| formula | symmetry | theory | result |
|---|---|---|---|
| In3Rh2Zr3 | P-62m, #189 | r²SCAN | average volume per atom 20.0 Å^3/atom |
| Hg2Cu4SiGeS8 | Pm, #6 | CAM-B3LYP | calculated electronic band gap 4.28 eV |
| EuSrSb2As2 | Pm | PBEsol | DOS within ~0.2 eV of E_F 0.737 states/eV per atom; maximum site-projected spin moment 6.694 μB |
| ZnCdSi2SbP3 | P1, #1 | HSE06 | average volume per atom 22.1 Å^3/atom |